Calculated properties

At the CHGNet 0.3.0 (machine-learned potential) level, the U2RhC2(001) surface [I4/mmm, tetragonal] (thickness t = 6.2 Å) shows an E_surf of 1.64 J m-2.
According to r²SCAN, B substituting for N in CaNiN [P42/mmc, tetragonal] (1 out of 8) has a lattice parameter a of 3.556 Å, a unit-cell edge length c of 7.062 Å, a doped-site bond distance d_avg, averaged over the 2 nearest neighbours of 1.797 Å and a ΔV/V (per-atom volumes) of 2.158 %.
According to GGA-PBEsol, Pt3S4Te2 [C2/m, monoclinic] (remark: without LO-TO splitting) has a top zone-centre optical mode of 324 cm-1.
At the r²SCAN level, the ZrTiFe2(110) surface [P4/mmm, tetragonal] (thickness t = 6.4 Å) (remark: doubtful) shows an E_surf of 1.87 J m-2.
According to r²SCAN, the (100) surface of SrRuSi3 [I4mm] (6.3 Å film) has an E_surf of 1.05 J m-2.
According to HSE, a neutral Cu monovacancy (5-fold site) in La2PdCu3Ge4 [P-4m2, tetragonal] (30-atom host supercell, chemical potentials taken from the elemental phases) (remark: doubtful: it includes the strain energy of another functional's geometry) has a formation energy E_f of 0.98 eV.
According to r²SCAN+SOC, the W5Mo3(110) surface [P4/mmm, tetragonal] (thickness t = 4.4 Å) (remark: doubtful) has a D(E) averaged from about 0.2 eV below to about 0.2 eV above E_F of 0.812 states/eV per atom.
At the PET-OMat-S (machine-learned potential) level, TbPtP [P-6m2, hexagonal] shows a formation energy per atom of -1.37 eV atom⁻¹.
At the GGA-PBEsol level, the MgZnSe2(110) surface [I-42d, tetragonal] (thickness t = 6.2 Å) shows a calculated E_g (direct) of 2.326 eV.
At the r²SCAN level, Pt4GaSi [P4/mmm, tetragonal] shows a D(E) averaged from about 0.4 eV below to about 0.4 eV above E_F of 0.188 states/eV per atom.
At the MACE-MPA-0 (machine-learned potential) level, a neutral I monovacancy in a sheet of BaPbI (24-atom host supercell, chemical potentials taken from the elemental phases) shows a formation energy E_f of 2.60 eV.
According to rev-vdW-DF2, Al2InGaSe2S2 [Cm, monoclinic] has a calculated energy gap of 1.63 eV.
At the r²SCAN level, Cd substituting for In (site 1 of 2) in In2AlAs3 [P63mc, hexagonal] (1 out of 16) (remark: doubtful: the moment doesn't fit the electron count, so bands are partly filled on this k-mesh) shows a calculated maximum gap around the Fermi energy of 0.552 eV and a calculated energy gap between occupied and unoccupied states of 0.000 eV.
According to rMS-RPBEl, a neutral C interstitial in Y8Si3Te4Se [R-3m, rhombohedral] (32 atoms per supercell) has a D(E) averaged from about 0.4 eV below to about 0.4 eV above E_F of 0.280 states/eV per atom.
At the r²SCAN level, a neutral Ga antisite on the P site (site 1 of 3) in InGa6P3Sb4 [Cm, monoclinic] (42 atoms per supercell) shows a mean outward relaxation of the nearest neighbours around the defect of 0.014 Å and a greatest distance moved by any host atom of 0.097 Å.
At the MACE-MPA-0 (machine-learned potential) level, TlIn2N3O6 [C2] (remark: doubtful: it relaxed to a cell whose proportions differ from the given one's by over 8%) shows a bulk modulus B of 8 GPa.
At the HSE level, Cl substituting for S in Nb2W2STe7 [P3m1, trigonal] (1 out of 4) shows a D(E) averaged from about 0.4 eV below to about 0.4 eV above E_F of 0.385 states/eV per atom.
According to r²SCAN+rVV10, WMoSeTe3 [Pmn21, orthorhombic] has a lattice parameter a of 3.477 Å, a cell parameter along the b axis of 6.026 Å, a unit-cell edge length c of 14.02 Å, a mass density of 8.387 g/cm^3, an average distance from each atom to its closest neighbor of 2.629 Å and an average interlayer spacing of 7.008 Å.
According to r²SCAN, Co substituting for Pd in L12 TiPd3 (1 out of 24) has a lattice parameter a of 3.881 Å, a doped-site bond distance d_avg, averaged over the 12 nearest neighbours of 2.691 Å and a ΔV/V (per-atom volumes) of -0.946 %.
According to GGA-PBEsol, Fe3Co8Ni2 [C2/m, monoclinic] has a DOS spin polarization near E_F of -45.22 % and a maximum local spin moment of 2.539 Bohr magnetons.
According to evGW0@r²SCAN, Cs2Au2SnS4 [C2/c, monoclinic] has a calculated maximum gap around the Fermi energy of 3.875 eV and a calculated energy gap between occupied and unoccupied states of 3.875 eV.
According to HISS, a thin film exposing the (11-20) face of LaTaSi3 (~9 Å thick, indexed on the ordered crystal's axes) has a calculated energy gap of 0.00 eV.
At the r²SCAN+rVV10 level, Cl substituting for Br in a sheet of CaOBr (1 out of 8) shows a calculated maximum gap around the Fermi energy of 3.355 eV and a calculated energy gap between occupied and unoccupied states of 3.355 eV.
At the GGA-PBEsol level, LaCe2Fe3Ge9 [Fmm2, orthorhombic] shows a calculated energy gap of 0.00 eV.